DFT results

| crystal | space group | case | theory | remark | result |
|---|---|---|---|---|---|
| CuPt-ordered InAs$_{0.5}$Sb$_{0.5}$ (11-20) surface | R3m | 8.9 Å film | PET-OMat-S (machine-learned potential) | - | γ$_{surf}$ 0.36 J m⁻² |
| Cd2TiSnO6 | R3 | Sb substituting for Cd (site 1 of 2), 1 in 8 | r2SCAN meta-GGA | doubtful | substitution energy 2.06 eV |